rhombohedral Zn2Mg3O5 (R-3m, no. 166), under +2.25% shear between [1-100] and [11-20]; vdW-DF2; E_strain: 1.444 meV atom⁻¹; shear stress component: 2.127 GPa